According to r²SCAN, a (010)-oriented surface of Sc3AsSe2 [C2/m] (11.5 Å film) has a surface energy per unit area of 1.25 J/m².

At the GGA-PBEsol level, a (110)-oriented surface of HfZr4N [P-1] (7.4 Å film) shows a calculated band gap of 0.00 eV.

At the HSE level, MgYAg [P-62m] shows a calculated band gap of 0.00 eV.

At the DFT-LDA level, Fe6SiGe2 [P31m] shows an electronic density of states near the Fermi level (within about 0.4 eV) of 0.706 states/eV per atom, a spin polarization ratio near the Fermi energy of -69.30 % and a largest single-site spin moment (m_max) of 2.469 μ_B.

According to r²SCAN, Cu2ScAlSe4 [Fmm2] has a conduction-band effective mass of 1.00 m_e.

According to HSE03+SOC, CsKZnSn [Ama2] has a calculated band gap of 0.86 eV.

At the evGW@r²SCAN level, V_S^0 in ordered Mg0.5Zn0.5S [P-4m2] (under +1.5% of biaxial strain in the (001) plane, 32-atom cell) shows a calculated largest Eg near the Fermi energy of 3.875 eV and a calculated E_LUMO − E_HOMO of 3.875 eV.

At the GGA-PBEsol level, a (110)-oriented slab of Ti4AgZn (about 8 Å thick, with Cu for the outermost Ag) shows an electronic density of states near the Fermi level (within about 0.2 eV) of 0.995 states/eV per atom, a spin polarization ratio near the Fermi energy of 15.51 % and a largest single-site spin moment (m_max) of 0.832 μ_B.

At the r²SCAN level, a (100)-oriented slab of magnesium tin nitride (MgSnN2) (about 9 Å thick ({10-10} on the underlying hexagonal axes)) shows an EA of 4.40 eV.

According to GGA-PBEsol, Ti substituting for Hf (site 1 of 3) in Hf5RuZn4 [P4/mmm] (1 in 20) has a ΔE_sub of 0.04 eV.

At the r²SCAN level, W substituting for Ti in TiTaCo3Cu [R3m] (1 in 4) shows an electronic density of states near the Fermi level (within about 0.4 eV) of 1.203 states/eV per atom.

According to r²SCAN, Mn_Nb in niobium subcarbide (Nb2C) [P-3m1] (1 in 18) (remark: doubtful) has a total spin magnetic moment of the cell of 2.628 μ_B.

According to r²SCAN+SOC, Ge_Zn in IGZO (InGaZnO4) [R3m] (1 in 4) has a ΔE_sub of 2.52 eV.

According to r²SCAN+SOC, CoNiCu [P4/nmm] has an electronic density of states near the Fermi level (within about 0.2 eV) of 0.673 states/eV per atom, a largest single-site spin moment (m_max) of 1.897 μ_B and a magnitude of the largest atomic orbital magnetic moment of 0.069 μ_B.

According to r²SCAN, the (11-20) surface of RbNbCl6 [R-3] (9.4 Å film) has an EA of 5.19 eV.

According to r²SCAN, Sr_W in tungsten diphosphide (WP2) [Cmc2_1] (1 in 12) has an a-axis length of 3.244 angstrom, a b-axis lattice constant of 11.28 angstrom, a unit-cell parameter c of 5.035 angstrom, a mean dopant-site bond length (CN = 7) of 2.770 angstrom and a volumetric strain based on volume per atom of 3.852 %.

According to r²SCAN, the (110) surface of Co2PtNi2 [I4/mmm] (3.6 Å film) has an E_vac − EF of 4.95 eV.

According to SCAN+rVV10, P_S in ordered AgAlS0.5Se1.5 [C2] (1 in 4) (remark: doubtful: it includes the strain energy of another functional's geometry) has a ΔE_sub of 2.00 eV.

At the PET-MAD-S 1.6 (machine-learned potential) level, a neutral Au vacancy in Au2GeSb [R-3m] (28-atom cell, from the pure elements) shows a defect formation enthalpy ΔHf of -0.01 eV.

According to TASK, a (100)-oriented surface of NbSiSb [P4/nmm] (9.1 Å film) has an electronic density of states near the Fermi level (within about 0.2 eV) of 0.460 states/eV per atom.

At the r²SCAN level, Ba substituting for K in Cs2KRhF6 [Fm-3m] (1 in 4) shows a ΔE_sub of -1.12 eV.

According to r²SCAN, a (100)-oriented surface of ZrTi2Nb6 [C2/m] (9.6 Å film) has a surface energy per unit area of 2.48 J/m².

According to r²SCAN+D3(BJ)-ATM, C_i^0 in Ta2W3C5 [P-6m2] (40-atom cell, from the pure elements) has a defect formation enthalpy ΔHf of 0.03 eV.

According to GGA-PBEsol, the (001) surface of FeCo6Ni5 [Immm] (5.2 Å film) has a surface energy per unit area of 2.84 J/m².